Computed values

formula	system	method	remark	reaction threshold energy from thermochemistry at 0 K [eV]
gas-phase dissociative ionization e⁻ + FeCpCl(CO) → FeCp(CO)⁺ + Cl + 2 e⁻	-	PBE0-D3(BJ)//ωB97X-D3(BJ)	not checked against measurements; a ground state's spin is unsure	10.32
gas-phase dissociative electron attachment e⁻ + InH(NEtMe) → In(NEtMe)⁻ + H	-	ωB97M-V//ωB97X-D3(BJ)	not checked against measurements	1.01
gas-phase dissociative electron attachment e⁻ + MgH(NEtMe) → Mg(NEtMe) + H⁻	-	B2GP-PLYP-D3(BJ)//ωB97X-D3(BJ)	not checked against measurements	2.37
gas-phase dissociative ionization e⁻ + iPr-amd → CH3CNCH(CH3)2 + NiPr⁺ (rearranged) + 2 e⁻	parent molecule: the neutral radical of the N,N'-diisopropylacetamidinato ligand	B2GP-PLYP-D3(BJ)//ωB97X-D3(BJ)	not checked against measurements	9.71